Task: estimate the HSE06-D3(BJ)//r2SCAN+rVV10 result for the ligand transfer F* + Al(C2H5)3 → C2H5* + AlF(C2H5)2, which hands C2H5 to a top Si atom (originally bonded to 3 O and 1 F) on amorphous SiO<sub>2</sub> surface with an F coverage of 4.1 nm⁻² (lateral cell area of 1.45 nm²) (remark: not checked against measurements; one patch of a glass that a learned potential made; the surface is metastable, as it has a lower form).
Answer: reactant adsorption energy before reaction (negative means binding) -0.77 eV, energy change of reaction, separated reactants to products after desorption -0.82 eV, reaction energy to the adsorbed products, referenced to the separated reactants, excluding desorption -1.20 eV and desorption energy of the product molecule 0.38 eV